With r2SCAN, we obtain for monoclinic MgPtSn₂ in P2₁/m an unscreened free-carrier plasma energy ħω_p of 4.73 eV, a lowest unscreened intraband plasma energy over electric-field directions of 3.82 eV, a position of the lowest plasmon resonance of 14.59 eV, a LSPR quality factor −ε′/ε″ (λ = 633 nm) of 0.15, a percentage of solar radiation absorbed by an opaque slab of 37 % and a visible transmittance T_vis at a film thickness of 10 nm of 18 %.
Calculations on Ti4CrCo3 in P4/mmm with r2SCAN yield an E_form of -0.29 eV/atom.
With r2SCAN+rVV10, we obtain for orthorhombic Ba₅Al₂S₈ in Cmce a volume per atom of 26.7 Å³/atom.
With r2SCAN, we obtain for ErFe6Ga6 in Immm a ρ × λ (worst axis) of 29.1 ×10⁻¹⁶ Ω m² and a degree of spin polarization of the current of 68 %.